Computed values

We ran DFT (r2SCAN) on As2 Fe2 La1 (I4/mmm, No. 139) and found that its magnetic moment per atom is 0.00 μB/atom. When ordered Hf0.25Ti0.75 (Pm-3m, No. 221) is calculated with DFT-PBE, the magnetic moment per atom is 0.00 μB/atom. We ran r2SCAN+rVV10 on ThHfO4 (I41/amd) and found that its magnetic moment per atom is 0.00 μB/atom. When Au2 O4 Sr1 Th1 (C2/m, No. 12) is calculated with hybrid DFT (HSE06), the magnetic moment per atom is 0.00 μB/atom. We ran DFT (r2SCAN) on Cs3Au3SbAs (R3m) and found that its magnetic moment per atom is 0.00 μB/atom. When spinel NiFe2O4 (Fd-3m) is calculated with DFT (r2SCAN), the magnetic moment per atom is 0.00 μB/atom. Experiment gives it a saturation moment per atom of 0.329 μB (spinel, low temperature). When La2Mn3O9 (Cmmm) is calculated with DFT (r2SCAN), the magnetic moment per atom is 0.00 μB/atom. We ran r2SCAN+rVV10 on GeH4 (R3) and found that its magnetic moment per atom is 0.00 μB/atom. When FeRh3PdAl3 (R-3m) is calculated with DFT (r2SCAN), the magnetic moment per atom is 0.00 μB/atom. When Co2 O8 Pt3 (R-3m, No. 166) is calculated with r2SCAN+U, the magnetic moment per atom is 0.00 μB/atom. We ran r2SCAN+U on Mn3SbO6 (R3) and found that its magnetic moment per atom is 0.40 μB/atom. When Fe1 H1 Mn4 (I4/mmm, No. 139) is calculated with DFT (r2SCAN) (remark: the magnetic order is undecided), the magnetic moment per atom is 0.51 μB/atom.